First-principles data

Mn2FeCr3O8 in R-3m / r2SCAN+U / net moment per magnetic atom from an unconstrained noncollinear calculation: 0.00 μB
FeBi₂O₆ in P321 / r2SCAN+U / net moment per magnetic atom from an unconstrained noncollinear calculation: 4.49 μB
FeMgGe₂O₆ in C2/c / r2SCAN+U / net moment per magnetic atom from an unconstrained noncollinear calculation: 0.00 μB
Cu₉Mn₃Nd₂As₇ in P6̄ / DFT-r2SCAN (remark: 4f moments left out) / net moment per magnetic atom from an unconstrained noncollinear calculation: 0.00 μB / magnetisation with non-collinear order allowed: 0.00 T
perovskite manganese metagermanate / DFT-r2SCAN / net moment per magnetic atom from an unconstrained noncollinear calculation: 0.00 μB
KNa2FeO3 in Pnma / r2SCAN+U / net moment per magnetic atom from an unconstrained noncollinear calculation: 0.00 μB
wolframite-type MnMoO4 in P2/c / r2SCAN+U / net moment per magnetic atom from an unconstrained noncollinear calculation: 0.00 μB
beta-iron(II) molybdate / r2SCAN+U / net moment per magnetic atom from an unconstrained noncollinear calculation: 0.00 μB
Ruddlesden-Popper Sr3Fe2O6 in I4/mmm / r2SCAN+U / net moment per magnetic atom from an unconstrained noncollinear calculation: 0.00 μB
Cu₂FeO₅B ludwigite / r2SCAN+U / net moment per magnetic atom from an unconstrained noncollinear calculation: 0.00 μB